Calculated properties

amorphous In-Ga-Zn-O (In:Ga:Zn = 1:3:6), O atom (bonded to 2 Ga and 1 Zn; 3.96 Å from the defect) (the higher in shift of 2 such) at interstitial H (charge -1; as a hydroxyl; nearest metals Ga at 2.5 Å, Zn at 2.5 Å, In at 3.0 Å, In at 3.0 Å and Ga at 3.0 Å); r2SCAN meta-GGA (remark: not checked against measurements; a learned potential made the glass; it may ionize in a larger cell; metals trap two of the electrons, and in HSE06 such forms are almost never as stable as charge +1; without the cell's charged background, about 0.2 eV higher per unit of positive charge; with the core hole its sign may differ); initial-state O 1s core-level shift (CLS) from the mean O binding energy in the defect-free film 0.02 eV; initial-state contribution to the O 1s binding energy shift, referenced to the same atom with no defect present -0.19 eV
Si-for-Ga substitution at a Ga dangling bond with three N back-bonds near the interface of SiO2 on polar Al0.25Ga0.75N surfaces, 0.5 Å into the Al0.25Ga0.75N from interface 1, the metal face, (0001), of Al0.25Ga0.75N against SiO2; HISS (remark: one site in one model; shallow levels aren't counted; a nearby site is lower; a lower state of another sort isn't counted; the carrier is trapped on other atoms nearby); charge state with minimum formation energy at the Al0.25Ga0.75N VBM 2 e; stable charge q at the Al0.25Ga0.75N conduction-band edge Fermi level position -1 e
an extra Ni atom in amorphous WO3, charge +3, Fermi level at mid-gap, mean over cells' lowest sites; DD-PBE0 on r²SCAN geometries (remark: not checked against measurements; a learned potential made the glass; charge or spin leaves the guest in some cells; the glass settled further in some cells; this method may prefer other sites); dissolution energy with respect to a free Ni atom -6.41 eV
clean (0001) surface of β-Si3N4, F atom (bonded to C, and to Si of the surface) of intact adsorbed CHF3, coverage 0.67 per nm²; r²SCAN ΔSCF on r²SCAN+rVV10 geometries (remark: not checked against measurements; the surface is metastable, as it has a lower form; at best metastable, as a reacted form is lower); F 1s binding-energy shift excluding final-state relaxation, relative to F bound to C in gaseous CHF3 1.97 eV
m-HfO2, Ba-vacancy pair (Ba_Hf–V_O), on the O site with 3 Hf neighbours at a mean 2.08 Å, net spin 1 μB at charge +1 and 0 μB at charge 0; HISS (remark: one charge is never the lowest (negative U); this method missed its lab check); (0/+1) level relative to the valence band maximum 1.17 eV; (0/+1) level's depth below the conduction band minimum 5.41 eV
reaction Ru(MeCp)2* → Ru(MeCp)* + (MeCp)* on Ru(0001) precovered with 7.5 NH per nm², 1.59 nm² cell; RPBE//rev-vdW-DF2 (remark: the layer has a lower arrangement that the search missed; the clean surface was searched harder than the layer; DFT didn't follow the whole path; it binds differently on the clean surface; the clean surface's value is doubtful); change in transition-state energy from the clean surface, with both energies relative to the gas 1.46 eV
Al1 C1 V2 [P63/mmc], B bound to the C vacancy, B next to 6 V; r2SCAN meta-GGA (remark: not checked against measurements); interstitial B–vacancy binding energy without zero-point correction (positive = attractive) 3.72 eV; binding energy E_b between the vacancy and the B interstitial (zero-point vibrations included, positive if binding is favourable) 3.68 eV
gas-phase formation of PtF5I and HF from PtF6 and HI by protonolysis; ωB97X-D3(BJ); bond length r(Pt–F) (reactant 1, reacting bond) 1.82 Å; MBO(Pt–F) for the reacting bond in the first reactant 0.93; Pt Hirshfeld charge (first reactant) 1.05 e; r(H-I) for the reacting bond of reactant 2 1.61 Å; Mayer bond index for the H-I bond that reacts in the second reactant 0.99
amorphous HfF4, ligand transfer F* + HCOOH → HCOO* + HF, which hands HCOO to a top Hf atom (originally bonded to 6 F), 1.39 nm² cell; transition-state theory on RPBE//r²SCAN+rVV10 (remark: r2SCAN+rVV10 missed its lab check on barriers; a lower path may exist; one site of one small amorphous model); log10(rate/s⁻¹) per free site, from the gas at 1 Torr and 350 °C -9.2; log10 of the surface reaction rate constant in s⁻¹ at 150 °C, from the adsorbed state -7.9; log10 of the surface reaction rate constant in s⁻¹ at 250 °C, from the adsorbed state -3.9; log10 of the surface reaction rate constant in s⁻¹ at 350 °C, from the adsorbed state -1.2
hexagonal GaN, Fe-Mg pair (Fe_Ga–Mg_Ga), charge 0, spin 2, about Cs symmetry, nucleus: Ga with 4 N at 1.93 to 1.96 Å, 3.2 Å from the atom with the most spin, mean of 2 alike; HSE06 hybrid DFT (remark: the isotropic part lacks core polarization); isotropic hyperfine parameter a(⁶⁹Ga) 18.8 MHz; ⁶⁹Ga anisotropic hyperfine parameter b (A∥ = a + 2b) 2.04 MHz
amorphous SiO2 on amorphous InGaZnO4, In atom (bonded to 4 O at 2.08 to 2.14 Å and 1 Cl at 2.57 Å; bonded to the added Cl; 0.6 Å into the amorphous InGaZnO4 from the interface) at an O vacancy with added Cl (charge +1; 1.5 Å into the amorphous InGaZnO4 from the interface) in a stack; r²SCAN ΔSCF on HSE06 geometries (remark: atoms' shifts narrowly missed their lab check; one small model of the interface; a final state kept from drawing electrons into an empty level); In 3d core-level shift (CLS) referenced to the same atom in the defect-free cell 0.84 eV
amorphous In-Ga-Zn-O (In:Ga:Zn = 1:2:1), O atom (neighbours Zn at 1.94 Å (which has 4 O), Ga at 1.98 Å (5 O), Zn at 2.08 Å (4 O), Ga at 2.15 Å (5 O); 2.52 Å from the defect) at an O vacancy (charge +2; the missing O was bonded to 1 In and 2 Zn; nearest metals Zn at 2.0 Å, In at 2.0 Å, Zn at 2.1 Å, Ga at 3.5 Å and In at 3.7 Å), 1 eV broadening, energy scale calibrated to ZnO's measured peak; LAK with a full core hole on r²SCAN geometries (remark: not checked against measurements; a learned potential made the glass; includes a lasting rearrangement of the glass); cross section at the 1st of 2 maxima in the O K-edge NEXAFS spectrum 1.35 Mb; O K-edge XAS peak cross-section (peak 2 of 2) 0.62 Mb
the reaction C2H2* → CHC* + H* on Si/Ti-terminated C54-TiSi2(131) (axes a < b < c); optB88-vdW//rev-vdW-DF2 (remark: the same calculation in rev-vdW-DF2 missed its lab check); E_a from the adsorbed reactant 1.41 eV; apparent activation energy relative to the gas-phase reactant -1.44 eV
the reaction SiHF2* → SiHF* + F* on Si-terminated HfSi(210) (axes b < c < a); rev-vdW-DF2; length of the breaking F-Si bond in the transition state 2.39 Å; magnitude of the imaginary frequency at the transition state in the rigid-slab approximation 142 cm^-1; net adsorbate charge at the transition state from Bader analysis -0.94 e; ZPE correction to E_a,fwd -0.04 eV
near-interface N_O in an a-HfO2/a-InGaZn4O7 stack, 2.7 Å into the amorphous InGaZn4O7 from interface 1; r2SCAN meta-GGA (remark: one site in one model; shallow levels aren't counted; includes a wider rearrangement of the stack; a more oxidized form may be more stable; its depth differs with its charge); most stable defect charge state with the Fermi energy at the amorphous InGaZn4O7 valence-band edge 5 e
N1 Ti1 [Fm-3m], cleavage fracture on a (100) plane decorated with Sc_Ti substitutional defects, 2.79 Sc per nm² or 1 per 4 primitive cells of the plane, neutral cell, cut between atomic planes 2.12 Å apart, with Ti and N outermost on both sides; r2SCAN meta-GGA; energy per unit area to pull the two half-crystals rigidly apart by 0.25 Å 0.449 J/m2; energy per unit area to pull the two half-crystals rigidly apart by 0.39 Å 0.861 J/m2; energy per unit area to pull the two half-crystals rigidly apart by 0.45 Å 1.042 J/m2; energy per unit area to pull the two half-crystals rigidly apart by 0.65 Å 1.607 J/m2; energy per unit area to pull the two half-crystals rigidly apart by 0.9 Å 2.176 J/m2; energy per unit area to pull the two half-crystals rigidly apart by 1.4 Å 2.821 J/m2
hydroxylated (0001) surface of hexagonal La2O3 with 10.0 OH groups per nm², reaction O-H* + ZrCl4 → O-ZrCl3* + HCl (first ligand exchange), 1.20 nm² cell; HSE06-D3(BJ)//r²SCAN+rVV10 (remark: r2SCAN+rVV10 missed its lab check on barriers; a higher saddle may lie on the way); E_a (relative to an intermediate) 0.99 eV; TS energy vs. separated reactants -3.46 eV; backward barrier from an intermediate 0.96 eV; overall barrier height, largest energy difference between any state and a later, higher one, counting desorption 1.56 eV
HfSe2-supported ZrSSe layer (Se-Zr-S bottom to top) under the AbC AbC → AbC BcA sliding transition, sites lettered from the bottom, anions in capitals, strained to a common lattice; DFT-LDA (remark: not checked against measurements); lattice parameter 3.666 Å
(001)-oriented polar orthorhombic Hf0.5Zr0.5O2 (space group Pca2_1) between short-circuited (110)-oriented tungsten electrodes, 8 cation planes thick, ordered alloy, bcc W strained to fit the film, abrupt single-domain model, polarization counted from cubic fluorite, with Ta in place of all the outermost cations and 1/2 O added for each outermost cation at its top interface, polarized away from the top interface; LDA on r²SCAN+rVV10 geometries (remark: not checked against measurements); electric field in the film perpendicular to the interfaces (positive in the polarisation direction) -0.2 MV/cm
vacancy-compensated La-doped rocksalt ZnO (La on 12.5% and vacancies on 6.25% of all cation sites), stress-free, one quasi-random Zn39La6O48 cell; r²SCAN+rVV10; mean Bader charge on Zn atoms 1.31 e; mean Bader charge on La atoms 2.08 e; mean Bader charge on O atoms -1.32 e
bare α-Al2O3(0001), reaction WCl5 → WCl4* + Cl* (dissociative adsorption), 1.37 nm² cell; r²SCAN+rVV10 (remark: this method missed its lab check on barriers); barrier height ΔE‡ referenced to the adsorbed reactant state 0.22 eV; energy of the transition state with respect to the infinitely separated reactants -2.93 eV; E_a (reverse) 0.36 eV
ZrO2 in the antipolar Pbca structure, dual-substituted on the cation sublattice with 3.12% Si and 3.12% Ce, stress-free, one quasi-random Zr30SiCeO64 cell; r²SCAN+rVV10 (remark: not checked against measurements); energy above the polar orthorhombic phase (Pca2_1) 1.4 meV per formula unit
wurtzite AlN [P63mc], Hf on Al's site next to Zr on Al's site, charge -1, spin 1/2, about Cs symmetry, nucleus: Hf with 5 N at 2.08 to 2.86 Å, part of the defect, 2.78 Å from the atom with the most spin; HSE06 hybrid DFT (remark: hardly checked against measurements for such a metal; the isotropic part lacks core polarization); hafnium-177 hyperfine interaction tensor eigenvalue closest to zero 16.4 MHz; intermediate-magnitude principal value of the ¹⁷⁷Hf hyperfine tensor 29.6 MHz; ¹⁷⁷Hf principal hyperfine coupling constant (largest in magnitude) 63.6 MHz
the gas-phase dissociative ionization e⁻ + Y(OH)(OiPr)2 → Y(OiPr)2⁺ + OH + 2 e⁻; ωB97M-V//ωB97X-D3(BJ) (remark: not checked against measurements); 0 K thermochemical limit for the reaction 10.60 eV